Calculated properties

With PBEsol, we obtain for monoclinic HfO₂, space group P21/c, doped with cobalt (9.38% of cation sites) and containing 4.69% compensating oxygen vacancies (stress-free, one quasi-random Hf29Co3O61 cell) (remark: not checked against measurements) a shortest cell edge in the pseudocubic setting of 5.105 Å, an intermediate pseudocubic lattice constant of 5.124 Å and a longest pseudocubic lattice constant of 5.273 Å.